Computed values

| Crystal | Space group | Case | Theory | Remark | Result |
|---|---|---|---|---|---|
| KLiMnCl$_{6}$ | P312 | neutral O in an interstitial position, supercell of 27 atoms | optPBE-vdW | - | M$_{tot}$ per cell 11 μ_B; maximum site-projected spin moment 2.828 μ_B |
| orthorhombic magnesium silicon nitride | - | As replacing Si, 1/8 substitution | PBEsol | - | M$_{tot}$ per cell 1 μ_B; maximum site-projected spin moment 0.243 μ_B |
| Ag$_{2}$FeSnSe$_{4}$ | Pmn2$_{1}$ | Pb replacing Sn, 1/4 substitution | TM | - | M$_{tot}$ per cell 0.071 μ_B; maximum site-projected spin moment 3.285 μ_B |
| zincblende Si$_{0.5}$Ge$_{0.5}$ | F$\bar{4}$3m | Zn replacing Si, 1/27 substitution | HSE06 | doubtful | M$_{tot}$ per cell 2 μ_B |
| Cs$_{2}$Pt$_{3}$Se$_{4}$ | Fmmm | P replacing Se, 1/16 substitution | r²SCAN | - | M$_{tot}$ per cell 1 μ_B; maximum site-projected spin moment 0.203 μ_B |
| gamma-titanium monoaluminide | P4/mmm | Co replacing Al, 1/16 substitution | HSE06 | - | M$_{tot}$ per cell 0.077 μ_B; maximum site-projected spin moment 1.876 μ_B |
| CaRuO$_{4}$ | I4$_{1}$ | neutral native Ca interstitial, supercell of 24 atoms | TASK | - | M$_{tot}$ per cell 2 μ_B; maximum site-projected spin moment 0.905 μ_B |
| CsAlTe$_{2}$ | C2 | Sb replacing Te (4-fold site), 1/16 substitution | PBEsol | - | M$_{tot}$ per cell 1 μ_B; maximum site-projected spin moment 0.319 μ_B |